* reaction Rh(cod)(Cp)* → Rh(cyclo[CCH2CH2CHCHCH2CH2CH])(Cp)* + H* on Rh(211) precovered with 7.9 O per nm², 1.78 nm² cell, cod: 1,5-cyclooctadiene: rev-vdW-DF2 (remark: the barrier may be too high, as the path starts above the reactants' lowest state; the layer rearranges into a higher form than its reference, and a lower one may exist) C-H distance in the transition state (breaking bond) 1.58 Å, magnitude of the transition state's imaginary frequency (rigid slab) 640 cm-1, net Bader charge on the adsorbate in the transition state 0.38 e, zero-point correction to the forward barrier -0.16 eV
* reaction Ir(cod)(Cp)* + O* → Ir(cyclo[CCH2CH2CHCHCH2CH2CH])(Cp)* + OH* on Ir(211) precovered with 7.7 O per nm², 1.82 nm² cell, cod: 1,5-cyclooctadiene: rev-vdW-DF2 C-H distance in the transition state (breaking bond) 1.35 Å, H-O distance in the transition state (forming bond) 1.21 Å, magnitude of the transition state's imaginary frequency (rigid slab) 1161 cm-1, net Bader charge on the adsorbate in the transition state 0.25 e, zero-point correction to the forward barrier -0.15 eV